Calculated properties

r2SCAN+rVV10 gives tricarbonyl(2,3-dimethylbutadiene)ruthenium adsorbed on a full inhibitor layer of 3-hexyne (bound by hexyne → C6H9* + ½ H2; 2.7 per nm²), less one molecule per cell, on Cu(111) (clean surface) (1.48 nm² cell) (remark: not checked against measurements) a molecular adsorption energy (negative if bound) of -0.88 eV.

DD-PBE0 on HSE06 geometries gives Sn on Ga's site next to a vacancy of Ga in InGaZnO4 (P2/m) (Ga and Zn ordered in rows, charge -1, spin 1/2, about C1 symmetry, nucleus: In with 6 O at 2.09 to 2.25 Å, 4.81 Å from the atom with the most spin) (remark: this charge is never the stable one) a quadrupole coupling eQVzz/h of ¹¹⁵In of 198 MHz and a net spin on the atom (in its Voronoi cell) of 0.000 electrons.

r2SCAN+rVV10 gives pyridine adsorbed on Si(100)-(2×1), with one H on each dimer atom (1.18 nm² cell) a change in the cell's dipole moment on adsorption (positive if its positive end points outward) of 0.52 e Å, a zero-point correction to the adsorption energy of 0.02 eV and a harmonic entropy of adsorption (250 °C, 1 bar) of -143 J/(mol K).

r2SCAN-D4/SMD//B3LYP-D4 predicts that the reaction of Si(OH)3(OSi(OH)3) with NH3 in water to yield Si(OH)3(NH2) and Si(OH)4 (undissociated molecules at 1 mol/L in pure water, no explicit solvent) (remark: checked against only a few measurements) has a Gibbs energy of reaction at 25 °C of 46.5 kJ/mol.

scalar-relativistic r2SCAN gives an isolated pair of neutral V and Ba atoms (lowest electronic state found, head-on collision, by centre-of-mass energy) (remark: not checked against measurements) a distance of closest approach (at 300 eV) of 0.866 Å, a distance of closest approach (at 1000 eV) of 0.615 Å and a distance of closest approach (at 3000 eV) of 0.4379 Å.

HISS + one-dimensional multiphonon theory with HSE06 coupling predicts that Ru replacing Al (Ru_Al) in α-Al2O3 (R-3c, rhombohedral) (net spin 0 μB at charge -1 and 1 μB at charge -2) (remark: one charge is never the lowest (negative U); the carrier changes its orbital on the way; from an extrapolated curve; such values missed their lab check badly, and real capture can be far faster) has a direct multiphonon capture cross-section at 300 K (electron capture at charge -1) of 4.6e-20 cm².

LAK ΔSCF on r2SCAN geometries predicts that an O atom (neighbours Ga at 1.85 Å (which has 5 O), Ga at 1.87 Å (4 O), Ga at 1.92 Å (5 O)) in non-crystalline Ga2O3 (defect-free, quenched sample 3) (remark: not checked against measurements; a learned potential made the glass) has a core-level O 1s binding-energy shift (relative to its element's mean in the defect-free film) of -0.24 eV.

PBEsol (partly with r2SCAN force constants) + T-matrix and Boltzmann transport gives H replacing P (H_P) in zinc-blende BP (F-43m, cubic) (neutral, H relaxed off the site, 1e20 defects/cm³) (remark: the same calculation in r2SCAN missed its lab check; from a small supercell, whose images affect the defect strongly) a mean phonon-defect scattering rate from the force-constant change alone (1.5 THz) of 0.29 ns⁻¹, a mean phonon-defect scattering rate from the force-constant change alone (2 THz) of 1.1 ns⁻¹, a mean phonon-defect scattering rate from the force-constant change alone (3 THz) of 52 ns⁻¹, a mean phonon-defect scattering rate from the force-constant change alone (4 THz) of 46 ns⁻¹, a mean phonon-defect scattering rate from the force-constant change alone (6 THz) of 170 ns⁻¹ and a mean phonon-defect scattering rate from the force-constant change alone (8 THz) of 140 ns⁻¹.

ωB97X-D3(BJ) gives the transition state of the gas-phase oxidative addition Ir(acac)(cod) + HI → IrH(acac)(cod)I (singlet path; acac: acetylacetonate, cod: 1,5-cyclooctadiene) a I-H distance (breaking bond) of 1.89 Å, a I-H Mayer bond order (breaking bond) of 0.50, a Ir-I distance (forming bond) of 3.05 Å, a Ir-I Mayer bond order (forming bond) of 0.41, a Ir-H distance (forming bond) of 1.66 Å and a Ir-H Mayer bond order (forming bond) of 0.47.

RPBE ΔSCF on r2SCAN+rVV10 geometries predicts that a surface Ru atom (bonded to O and 9 Ru, and to Cl of the adsorbate; 1.1 Å below the adsorbate-free surface's top heavy atom; one of 2 alike) beside intact adsorbed TaCl5 on (2×2)-O_hcp/Ru(0001) at θ_O = 0.25 (coverage 0.99 per nm²) (remark: its lab check passed, but had no case like this) has a core-level Ru 3d5/2 binding energy (from the Fermi level, calibrated to one measured line) of 280.13 eV and a core-level Ru 3d5/2 binding-energy shift (relative to the substrate's own line) of 0.13 eV.

PBEsol + defect scattering theory predicts that Cl replacing Si (Cl_Si) in orthorhombic PtSi (Pnma, orthorhombic) (remark: not checked against measurements; the crystal distorts easily, so it may depend on the cell) has a residual resistivity in the dilute limit (averaged over directions) of 52.4 μΩ cm per at.%, a residual resistivity in the dilute limit (along a) of 54.5 μΩ cm per at.%, a residual resistivity in the dilute limit (along b) of 45.1 μΩ cm per at.% and a residual resistivity in the dilute limit (along c) of 57.6 μΩ cm per at.%.

r2SCAN+rVV10 gives the etch reaction AlF3(s) + 2 Hacac(g) → AlF(acac)2(g) + 2 HF(g) of solid AlF3 (R-3c) an overall reaction energy per atom removed of 2.32 eV.

r2SCAN+rVV10 gives the reaction Si2H6(g) + H* → SiH3* + SiH4(g) (exchange with a surface group; the molecule's Si atom gives one of its own H atoms to the leaving group, and takes the surface's) at a surface Si atom on H-covered Si(001)-2×1, with one Ge atom just under the site (2.36 nm² cell) a length of the new Si-Si bond in the product of 2.33 Å and a length of the new Si-H bond in the product of 1.49 Å.

PBE0-D3(BJ)//ωB97X-D3(BJ) gives Cl-atom loss on electron ionization of gaseous IrH2Cl (products: IrH2⁺ + Cl + 2 e⁻) (remark: not checked against measurements) a thermochemical threshold energy at 0 K of 12.19 eV.

DFT (PBEsol) gives perovskite SrHfO3 with 1 Ga for Hf and 1 F for O in 8 formula units (lowest arrangement found, stress-free, space group P1) (remark: not checked against measurements) a calculated band gap of 4.18 eV.

r2SCAN meta-GGA predicts that dissolved Na in HfN (Fm-3m) (rich limits set by the pure elements or spontaneous vacancies, ignoring other compounds) (remark: not checked against measurements) has an equilibrium activation energy of diffusion as an interstitial, from its most stable site (Hf-rich) of 10.36 eV and an equilibrium activation energy of diffusion as an interstitial, from its most stable site (N-rich) of 11.24 eV.

LAK predicts that cubic Li2MgIn (Fm-3m, cubic) (r2SCAN structure) has a product ρλ of resistivity and mean free path (constant mean free path) of 11.6 ×10⁻¹⁶ Ω m².

r2SCAN-D4//ωB97X-D3(BJ) gives the gas-phase ion-pair formation e⁻ + GaCl(OH)2 → Ga(OH)2⁺ + Cl⁻ + e⁻ (remark: not checked against measurements) a thermochemical threshold energy at 0 K of 8.55 eV.

PBE0-D3(BJ) gives the gas-phase reaction Si(NCO)4 → Si(NCO)3 + NCO a Si-N distance to the leaving ligand in the reactant of 1.684 Å, a total Wiberg-Mayer bond order to the leaving ligand of 0.78, a relaxed force constant of the bond that breaks of 413 N/m, a Bader charge on the leaving ligand in the reactant of -0.81 e and an electronic dissociation energy to unrelaxed fragments of 526 kJ/mol.

RPBE//r2SCAN+rVV10 predicts that a neutral Si atom on P's site in mixed-dimer (2×4) reconstruction of clean InP(001) (2.77 nm² cell) (remark: r2SCAN+rVV10 missed its lab check; a carrier lies partly on the slab's underside) has a segregation energy from the seventh atomic layer to the top atomic layer (negative if favourable) of -0.27 eV, a segregation energy from the seventh atomic layer to the third atomic layer (negative if favourable) of -0.28 eV and a segregation energy from the seventh atomic layer to the fifth atomic layer (negative if favourable) of -0.10 eV.

transition-state theory on CCSD(T)//PBE0-D3(BJ) gives the gas-phase reaction Ti(NHtBu)(OMe)3 → Ti(NH2)(OMe)3 + Me2C=CH2 (remark: not checked against measurements) a log10 of the high-pressure rate constant in s⁻¹ (200 °C) of -18.6, a log10 of the high-pressure rate constant in s⁻¹ (300 °C) of -12.9 and a log10 of the high-pressure rate constant in s⁻¹ (400 °C) of -9.0.

HSE06 on r2SCAN+rVV10 geometries predicts that t-ZrO2:Sc (P42/nmc) with 6.25% Sc on the cation sublattice and 1.56% charge-compensating V_O on the O sublattice (clamped to the polar phase's (111) plane at 0% biaxial strain, in its own lowest orientation, one quasi-random Zr30Sc2O63 cell) (remark: not checked against measurements) has a calculated band gap (counting any defect levels) of 5.58 eV.

scalar-relativistic Hartree-Fock gives a pair of neutral Mg and Ir atoms in vacuum (lowest electronic state found, relative to the separate atoms) (remark: not checked against measurements; lacks spin-orbit coupling, which matters here) an interaction energy (1.5 Å apart) of 14.16 eV, an interaction energy (1.6 Å apart) of 9.670 eV, an interaction energy (1.8 Å apart) of 4.366 eV, an interaction energy (2 Å apart) of 1.641 eV and an interaction energy (2.2 Å apart) of 0.315 eV.

optB88-vdW on rev-vdW-DF2 geometries gives an ordered monolayer of the alkyne C10H18 (R-C≡CH → RCC* + ½ H2, R = octyl) on adsorbate-free TiN(100) (3.2 molecules per nm², 2 per cell) (remark: not checked against measurements) a reaction energy per molecule (from the uncoated surface and the gas, negative if favourable) of -1.23 eV.

r2SCAN meta-GGA predicts that Chevrel-phase TlMo6S8 (r2SCAN structure) has a product ρλ of resistivity and mean free path (constant mean free path, along a) of 38.6 ×10⁻¹⁶ Ω m², a product ρλ of resistivity and mean free path (constant mean free path, along c) of 41.9 ×10⁻¹⁶ Ω m² and a product ρλ of resistivity and mean free path (constant mean free path, from the conductivity's mean over directions) of 39.6 ×10⁻¹⁶ Ω m².

r2SCAN ΔSCF on r2SCAN+rVV10 geometries gives a C atom (bonded to 2 H and 2 C; the higher in binding energy of 2 such) of intact adsorbed BuSH on dehydrated amorphous SiO2 with strained, exposed Si sites and 1.4 free OH/nm² (coverage 0.69 per nm²) (remark: not checked against measurements; one small patch, and a learned potential made the glass; the surface is metastable, as it has a lower form) a core-level C 1s binding-energy shift (relative to C bonded to 2 H and 2 C in gaseous BuSH, 1.52 and 1.53 Å from its heavy neighbours) of 0.56 eV, an initial-state part of the C 1s shift (relative to C bonded to 2 H and 2 C in gaseous BuSH, 1.52 and 1.53 Å from its heavy neighbours) of 1.33 eV and a final-state (screening) part of the C 1s shift (relative to C bonded to 2 H and 2 C in gaseous BuSH, 1.52 and 1.53 Å from its heavy neighbours) of -0.77 eV.

HSE06 ΔSCF gives an O atom (bonded to 3 Al at 1.78 to 1.93 Å; 3.0 Å from the defect's centre; 5.3 Å into the amorphous Al2O3 from the interface at the Ga face (0001) of Al0.25Ga0.75N) at an O vacancy (charge +1; spin moment 1 μB; 4.8 Å into the amorphous Al2O3 from the interface at the Ga face (0001) of Al0.25Ga0.75N) in a stack of Al2O3 on Al0.25Ga0.75N(0001) (remark: atoms' shifts narrowly missed their lab check; one small model of the interface; the glass has partly ordered; the mean of any spin-split line; atoms move off their sites) a core-level O 1s binding-energy shift (relative to the same atom without the defect) of 0.24 eV.

PBE0-D3(BJ)//ωB97X-D3(BJ) gives the dissociative (e,2e) reaction of gas-phase BOF2 leading to neutral BF2 and the O⁺ ion (remark: not checked against measurements) a thermochemical threshold energy at 0 K of 19.47 eV.

r2SCAN meta-GGA predicts that the Mg interstitial (Mg_i) in orthorhombic TiSi2 (Fddd, orthorhombic) (remark: not checked against measurements; a lower, disordered structure isn't counted; it pushes an atom of Si off its site) has a solution energy (against bulk Mg) of 3.75 eV.

RPBE//r2SCAN+rVV10 gives the etch step *ReCl4 + *Cl → ReCl5(g) (the Re is an adatom, and takes Cl from the terrace) on Re(0001) at a terrace loading of 5.7 Cl/nm² (1.05 nm² cell) (remark: not checked against measurements; the open-shell product is less sure; the saddle may be that of another motion) an overall barrier (largest rise from any state to a later one, desorption included) of 1.60 eV.

r2SCAN+rVV10 gives antipolar orthorhombic (Pbca) HfO2 with Zr on 25% of the cation sites, with the dopants filling adjacent cation planes in turn, normal to the polar phase's c axis (stress-free, Hf24Zr8O64 cell) an effective coordination number of Zr of 6.8, a mean bond length of Zr of 2.147 Å, an effective coordination number of Hf of 6.9, a mean bond length of Hf of 2.135 Å, an effective coordination number of O of 3.5 and a mean bond length of O of 2.136 Å.

r2SCAN with semicore states gives an O atom (bonded to 1 In and 2 Ga at 1.84 to 2.14 Å) in amorphous In-Ga-Zn oxide (In:Ga:Zn = 2:2:1) (defect-free, quenched sample 4) (remark: such values missed their lab check; a learned potential made the glass) a quadrupole coupling C_Q of ¹⁷O of 5.56 MHz.